Computed values

We ran HSE on Ba2Pd2TeSeO12 (space group C2) and found that its formation energy is -1.26 eV atom⁻¹.

We ran BEEF-vdW on ZrV2S (space group No. 63) and found that its formation energy is -0.70 eV atom⁻¹.

We ran HSE on PbBe2ZnSe4 (space group No. 6) (remark: doubtful: it includes the strain energy of another functional's geometry) and found that its formation energy is -0.61 eV atom⁻¹.

We ran AM05 on Sc5Hf3As8 (space group No. 166) (remark: doubtful: it includes the strain energy of another functional's geometry) and found that its formation energy is -1.30 eV atom⁻¹.

We ran MS2 on BeHg3Te4 (space group No. 115) (remark: doubtful: it includes the strain energy of another functional's geometry) and found that its formation energy is -0.21 eV atom⁻¹.

We ran r2SCAN+D3(BJ) on C17Fe5NiO16 (space group No. 2) (remark: doubtful: the cell isn't fully relaxed) and found that its formation energy is -0.66 eV atom⁻¹.

When Ag4SnSb (space group No. 99) is calculated with SevenNet-l3i5 (machine-learned potential), the formation energy is 0.03 eV atom⁻¹.

When Na3Ba3As2Bi (space group P-62m) is calculated with GGA-PBEsol, the formation energy is -0.83 eV atom⁻¹.

We ran BEEF-vdW on TaRh2Al (space group P4/mmm) and found that its formation energy is -0.80 eV atom⁻¹.

We ran MS-B86bl on Sr4SO3 (space group No. 215) and found that its formation energy is -2.28 eV atom⁻¹.

When Ta3FePt (space group No. 67) is calculated with HSE (remark: doubtful: it includes the strain energy of another functional's geometry), the formation energy is -0.30 eV atom⁻¹.

We ran GAM on Sc2FeSn4Ge2 (space group No. 139) and found that its formation energy is 0.04 eV atom⁻¹.

We ran rev-vdW-DF2 on Pt3SSe3Te2 (space group No. 8) and found that its formation energy is -0.37 eV atom⁻¹.

We ran revTPSS on CuCdAlSe3 (space group No. 8) (remark: doubtful: it includes the strain energy of another functional's geometry) and found that its formation energy is -0.54 eV atom⁻¹.

When V5S2 (space group I4/mmm) is calculated with RPA@r2SCAN, the formation energy is -0.62 eV atom⁻¹.

When TcPt3O6 (space group No. 65) is calculated with r²SCAN, the formation energy is -0.64 eV atom⁻¹.